Formula  Symmetry  Case  Functional  Remark  Result  expt.
InI(010)  Cmcm  18.7 Å slab  PBE+SOC  -  electron affinity 3.20 eV  -
VW3(010)  Cmmm  11.1 Å slab  DFT (r2SCAN)  -  surface energy 3.44 J m⁻²  -
Cs2AgGaF6(110)  Fm-3m  9.5 Å slab  PBE+D3  doubtful: it includes the strain energy of another functional's geometry  surface energy 0.45 J m⁻²  -
chalcopyrite CuInS2(110)  I-42d  3.9 Å slab  DFT (PBEsol)  -  electron affinity 4.02 eV  CuInS2 (chalcopyrite, I-42d): electron affinity = 4.04 eV
matlockite-type BiOCl  -  2D sheet, 2-layer  DFT (LDA)  -  VBM depth below vacuum 7.70 eV  -
ordered Mg0.5Zn0.5O  Cm  point defect N_O (site 1 of 8), 1/16 substitution  B3LYP  doubtful  calculated maximum gap around the Fermi energy 2.330 eV  Mg0.5Zn0.5O (alloy): band gap = 4.5 eV (film, metastable solid solution)
ZrO2(100)  P42/nmc  3.6 Å slab  PBE0@PBE  -  VBM depth below vacuum 7.80 eV  -
ordered In0.75Ga0.25P(010)  Cm  4.1 Å slab  DFT (r2SCAN)  -  electron affinity 3.58 eV  -